Simulation summary

| crystal | space group | system | observed | method | result |
|---|---|---|---|---|---|
| K4ZnSb2 | R-3m | - | - | PBEsol | lowest optical phonon at the zone centre (negative if imaginary) 25.14 cm⁻¹ |
| chalcopyrite ZnSiP2 | I-42d | -3% uniaxial strain along [110], other dimensions held | unstrained ZnSiP2 (I-42d): electronic permittivity = 9.4 (in the basal plane), refractive index = 3.06 (at 900 nm, in the basal plane, 300 K) | r2SCAN | lowest optical phonon at the zone centre (negative if imaginary) 106.6 cm⁻¹; mean electronic relative permittivity 9.515; long-wavelength refractive index (mean over directions) 3.085 |
| Ti4Mo4C3N | I4mm | - | - | r2SCAN | lowest optical phonon at the zone centre (negative if imaginary) 142.5 cm⁻¹ |
| HgGa2Se4 | P-42m | - | - | HSE06 | lowest optical phonon at the zone centre (negative if imaginary) 44.84 cm⁻¹ |